HSE06 gives the (010) surface of sodium titanium nickel sulfide Na2TiNi2S4 (space group C2/m) (5.2 Å thin film) (remark: doubtful) a CBM depth below vacuum of 3.54 eV.
r²SCAN predicts that calcium fluoride(311) (space group Fm-3m) (6.5 Å thin film) has a CBM depth below vacuum of 1.44 eV.
HSE06 gives the (110) surface of ZnV2O6 (space group Amm2) (7.4 Å film) a CBM depth below vacuum of 5.15 eV.
HSE06+D3 gives an atomically thin sheet of lead manganese bromide PbMnBr4 (space group P2/m) (1L) a CBM depth below vacuum of 3.35 eV.
r²SCAN predicts that ordered In0.5Al0.5Se(001) (space group C2/c) (17.2 Å thin film) has a CBM depth below vacuum of 3.95 eV.
PBE0@PBE predicts that the (111) surface of vacancy-ordered double perovskite Cs2SnBr6 (space group Fm-3m) (18.7 Å film) has a CBM depth below vacuum of 4.14 eV.
HISS+SOC predicts that the (11-20) surface of LiLuTe2 (space group R-3m) (18.9 Å film) has a CBM depth below vacuum of 3.46 eV.
PBEsol gives ordered Sn0.25Si0.75(100) (space group Pmmn) (10.1 Å layer with hydrogen surface passivation) a CBM depth below vacuum of 3.62 eV.